Computed values

HSE06 run on interstitial H near the interface of SiO2 on Si(110), 1.3 Å into the amorphous SiO2 from interface 1, bonded to 2 Si at charge +1, bonded to 1 Si at charge -1 (remark: one site in one model; a metastable level; its rebonding leaves an atom further out short of a bond; its depth differs with its charge; this method missed its lab check) finished: transition level above valence band of Si (+1/0) = 1.02 eV, transition level below conduction band of Si (+1/0) = 0.11 eV, transition level above valence band of amorphous SiO2 (+1/0) = 4.55 eV, transition level below conduction band of amorphous SiO2 (+1/0) = 2.92 eV
TASK run on a Si vacancy near the interface of Si3N4 on Si(001), 3.8 Å into the Si from interface 1, at a site bonded to 4 Si (remark: one site in one model; one charge is only metastable; includes a wider rearrangement of the stack; the same calculation in HSE06 missed its lab check) finished: transition level above valence band of Si (+2/+1) = -0.19 eV
TASK run on V_Si near the interface of HfO2 over SiO2 on Si(110), 6.5 Å into the Si from interface 4, the lower (110) face of Si against SiO2, at a site bonded to 4 Si (remark: one site in one model; a nearby site is lower; a lower state of another sort isn't counted; the same calculation in HSE06 missed its lab check) finished: transition level above valence band of Si (0/-1) = 0.54 eV, transition level above valence band of Si (-1/-2) = 0.83 eV